compound; symmetry; functional; remark; total energy with respect to the P3m1 configuration with 67% unlike-atom pairs [meV atom⁻¹]
PtHgIn; No. 160; PET-MAD-S 1.6 (machine-learned potential); doubtful; -4.626